Compound; Symmetry; Functional; ΔEf [eV/atom]
CsRbNa2HfO4; Ima2; r²SCAN+rVV10; -2.3
MgV2F12; R-3, rhombohedral; r²SCAN+U+rVV10; -3.0
Nb4C3Bi2; P-3m1, trigonal; r²SCAN+rVV10; -0.5
Ta4PtC3; P6_3/mmc, hexagonal; r2SCAN meta-GGA; -0.7